Formula & System & Functional & Remark & Result \\
\hline
boron-doped amorphous silica (4 B per 15 Si, Si30B8O72 supercell) & one triplet O2 molecule & PBE0-D3(BJ) on r²SCAN+rVV10 geometries & not checked against measurements; the glass is a bond-switching model; the search can miss sites where the gas takes an electron or reacts & insertion energy at the most favorable site (from the gas phase, negative when bound, median across 5 cells) -0.22 eV \\
La2Si2O7 in non-crystalline form & one Kr atom & r²SCAN on r²SCAN+rVV10 geometries & not checked against measurements; a learned potential made the glass; in some cells counted from a lower form of the glass & insertion energy at the most favorable site (from the gas phase, negative when bound, median across 5 cells) 0.75 eV \\
Ta3N5 in non-crystalline form & one triplet O2 molecule & r²SCAN+rVV10 & not checked against measurements; a learned potential made the glass; the search can miss sites where the gas takes an electron or reacts; for the intact gas, which may also react with the glass; in some cells the gas is partly an ion, which semilocal DFT favours, or some of the gas's spin passes to the glass & insertion energy at the most favorable site (from the gas phase, negative when bound, median across 5 cells) 0.56 eV; dissolution energy at the most favorable site including zero-point energy (referenced to the free gas, negative for binding, median across 5 cells) 0.61 eV \\
Y2O3 in non-crystalline form & one H2 molecule & r²SCAN on r²SCAN+rVV10 geometries & not checked against measurements; a learned potential made the glass; for the intact gas, which may also react with the glass; in some cells counted from a lower form of the glass & insertion energy at the most favorable site (from the gas phase, negative when bound, median across 5 cells) 0.13 eV \\
GeS2 in non-crystalline form & one Kr atom & r²SCAN+rVV10 & not checked against measurements; a learned potential made the glass & insertion energy at the most favorable site (from the gas phase, negative when bound, median across 5 cells) -0.20 eV; dissolution energy at the most favorable site including zero-point energy (referenced to the free gas, negative for binding, median across 5 cells) -0.19 eV \\
non-crystalline SiBCN with 8 atom % H (represented by Si28B24N54C8H10) & one Xe atom & r²SCAN+rVV10 & not checked against measurements; the glass is a bond-switching model; in some cells counted from a lower form of the glass & insertion energy at the most favorable site (from the gas phase, negative when bound, median across 5 cells) -0.23 eV; dissolution energy at the most favorable site including zero-point energy (referenced to the free gas, negative for binding, median across 5 cells) -0.22 eV \\